Calculated properties

HSE06 hybrid DFT gives Ir on Sn's site in rutile SnO2 (space group P42/mnm) (charge +1, spin 1, about D2h symmetry, nucleus: Sn with 6 O at 2.06 to 2.08 Å, 5.87 Å from the atom with the most spin, mean of 4 alike) (remark: the isotropic part lacks core polarization) an isotropic ¹¹⁹Sn hyperfine coupling constant A_iso of 2.85 MHz and an anisotropic ¹¹⁹Sn hyperfine coupling constant b (A∥ = a + 2b) of -0.33 MHz.